According to PET-OMat-S (machine-learned potential), GaInPSb in P3m1, no. 156 (+2.4% biaxial strain in the (0001) plane) has a lowest optical phonon at the zone centre (negative if imaginary) of 45.62 cm⁻¹.